tetragonal (P42/nmc) Hf0.5Zr0.5O2 with S on 6.25% of the anion sites, stress-free, one quasi-random Hf16Zr16O60S4 cell
functional: r²SCAN
remark: not checked against measurements; the tetragonal cell is distorted, and is tetragonal only on average
average ion-clamped dielectric constant ε_∞: 5.19

HfO₂ (Pca2₁) doped with C at 6.25% of the cation sublattice, stress-free, one quasi-random Hf30C2O64 cell
functional: HSE06
remark: not checked against measurements
average ion-clamped dielectric constant ε_∞: 4.28

monoclinic P21/c Hf₀.₅Zr₀.₅O₂ doped with 3.12% Ge on the cation sites, stress-free, one quasi-random Zr16Hf15GeO64 cell
functional: r²SCAN
remark: not checked against measurements
average ion-clamped dielectric constant ε_∞: 4.69

HfO₂ (polar orthorhombic Pca2₁) doped with Dy on 6.25% of the cation sublattice and charge-balanced by vacancies on 1.56% of O sites, stress-free, one quasi-random Hf30Dy2O63 cell
functional: LDA
remark: not checked against measurements
average ion-clamped dielectric constant ε_∞: 5.10

charge-compensated Al-doped tetragonal HfO₂ (P42/nmc) with Al on 6.25% of cation sites and vacancies on 1.56% of O sites, clamped to the polar phase's (111) plane at -1% biaxial strain, in its own lowest orientation, one quasi-random Hf30Al2O63 cell
functional: LDA
remark: not checked against measurements; the tetragonal cell is distorted, and is tetragonal only on average
average ion-clamped dielectric constant ε_∞: 5.03

cation-codoped polar orthorhombic HfO₂ containing Sc (6.25% of cation sites) and Ta (6.25% of cation sites), stress-free, one quasi-random Hf28Sc2Ta2O64 cell
functional: r2SCAN+rVV10
remark: not checked against measurements
average ion-clamped dielectric constant ε_∞: 4.80

tetragonal (P42/nmc) ZrO2 with Si on 6.25% of the cation sites and uncompensated vacancies on 3.12% of the O sites, stress-free, one quasi-random Zr30Si2O62 cell
functional: HSE06
remark: not checked against measurements
average ion-clamped dielectric constant ε_∞: 4.97

P42/nmc tetragonal ZrO₂:(La,Cl), La on 3.12% of cation sites, Cl on 1.56% of anion sites, stress-free, one quasi-random Zr31LaO63Cl cell
functional: LDA
remark: not checked against measurements; the tetragonal cell is distorted, and is tetragonal only on average
average ion-clamped dielectric constant ε_∞: 5.55